Calculated properties

compound; symmetry; theory; result
2H-lanthanum dibromide; -; r2SCAN+rVV10 shifted to the HSE06 gap; coefficient of direct absorption for 589 nm light 11 per μm
CdFeCl14; P1; r2SCAN+rVV10 shifted to the HSE06 gap; coefficient of direct absorption for 589 nm light 3.8 per μm
NiClF3; P1; r2SCAN+U+rVV10 shifted to the HSE06 gap; coefficient of direct absorption for 589 nm light 16 per μm
FrRuS2; Immm; r2SCAN+rVV10 shifted to the HSE06 gap; coefficient of direct absorption for 589 nm light 19 per μm
Fe5O7; Cm; r2SCAN+U shifted to the HSE06 gap; coefficient of direct absorption for 589 nm light 4.7 per μm
Na3Ni3AsO8; P-1; r2SCAN+U shifted to the HSE06 gap; coefficient of direct absorption for 589 nm light 6.7 per μm
Ba2Ag(BO3)2; C2/m; r2SCAN shifted to the HSE06 gap; coefficient of direct absorption for 589 nm light 62 per μm
AgClF; C2/c; r2SCAN shifted to the HSE06 gap; coefficient of direct absorption for 589 nm light 94 per μm
Cs2Cu2PdBr6; C2/m; r2SCAN+rVV10 shifted to the HSE06 gap; coefficient of direct absorption for 589 nm light 27 per μm
Fr2Te5; C2/m; r2SCAN+rVV10 shifted to the HSE06 gap; coefficient of direct absorption for 589 nm light 24 per μm
Co2Ti3P6TeO24; R3; r2SCAN+U shifted to the HSE06 gap; coefficient of direct absorption for 589 nm light 12 per μm
BaRuPoO6; P312; r2SCAN shifted to the HSE06 gap; coefficient of direct absorption for 589 nm light 56 per μm
SrAuTeO6; C2; r2SCAN shifted to the HSE06 gap; coefficient of direct absorption for 589 nm light 15 per μm
AgGa4Te7; Pmn21; r2SCAN+rVV10 shifted to the HSE06 gap; coefficient of direct absorption for 589 nm light 7.4 per μm
C12H8O2; P2_1/c; r2SCAN+rVV10 shifted to the HSE06 gap; coefficient of direct absorption for 589 nm light 49 per μm
BaCr(BO3)2; P-1; r2SCAN+U shifted to the HSE06 gap; coefficient of direct absorption for 589 nm light 14 per μm
Fe3P6O20; C222_1; r2SCAN+U shifted to the HSE06 gap; coefficient of direct absorption for 589 nm light 9.4 per μm
KHgBe2F8; C2/m; r2SCAN shifted to the HSE06 gap; coefficient of direct absorption for 589 nm light 5.1 per μm
Rb2CuRhBr6; P-3m1; r2SCAN+rVV10 shifted to the HSE06 gap; coefficient of direct absorption for 589 nm light 5.8 per μm
NaV2O4; C2/c; r2SCAN+U shifted to the HSE06 gap; coefficient of direct absorption for 589 nm light 22 per μm
KSrZnF6; Imma; r2SCAN shifted to the HSE06 gap; coefficient of direct absorption for 589 nm light 6.6 per μm
ordered Hf0.5Ti0.5NBr; Pmm2; r2SCAN+rVV10 shifted to the HSE06 gap; coefficient of direct absorption for 589 nm light 4.1 per μm
Li5PtO4; P-1; r2SCAN shifted to the HSE06 gap; coefficient of direct absorption for 589 nm light 37 per μm
TlCd2MnBr8; P-1; r2SCAN+U+rVV10 shifted to the HSE06 gap; "coefficient of direct absorption for 589 nm light 11 per μm; theoretical maximum power conversion efficiency of a 0.5 μm thick solar cell from direct absorption 25.2 %"